DFT results

## In₂Na₂OSe₃ [C2]
MACE-MPA-0+D3(BJ) (machine-learned potential) results
remark: without LO-TO splitting
highest zone-center phonon: 519 cm-1

## Fe₂YSi₂ [I4/mmm]
PBEsol results
remark: without LO-TO splitting
highest zone-center phonon: 435 cm-1

## HfIn3N4 [Pm-3m], +1.6% biaxial strain in the (110) plane, other dimensions held
MACE-MPA-0 (machine-learned potential) results
remark: without LO-TO splitting
highest zone-center phonon: 384 cm-1

## CuCaP [P6₃/mmc]
HSE06 results
remark: without LO-TO splitting
highest zone-center phonon: 293 cm-1

## KCsTe [R-3m]
r2SCAN results
remark: without LO-TO splitting
highest zone-center phonon: 115 cm-1

## SnTa₅ [Cmmm]
PET-OMAD-S (machine-learned potential) results
remark: without LO-TO splitting
highest zone-center phonon: 208 cm-1

## AuPd₂V [P4/mmm], under uniaxial strain of -1.5% in the [100] direction
PBEsol results
remark: without LO-TO splitting
highest zone-center phonon: 285 cm-1

## TaB2 [Pmmn]
rev-vdW-DF2 results
remark: without LO-TO splitting
highest zone-center phonon: 709 cm-1

## InLi₂Br₃ [P-4m2], under 4 GPa
r2SCAN results
remark: without LO-TO splitting
highest zone-center phonon: 455 cm-1

## InPtZr [P-62m]
SevenNet-0 (machine-learned potential) results
remark: without LO-TO splitting
highest zone-center phonon: 167 cm-1

## Pd₄Au [I4/mmm]
HSE06 results
remark: without LO-TO splitting
highest zone-center phonon: 198 cm-1

## Gd₂Si₂O₇ [C2/m], biaxially strained by +1.5% in the (100) plane
PBEsol results
remark: without LO-TO splitting
highest zone-center phonon: 1047 cm-1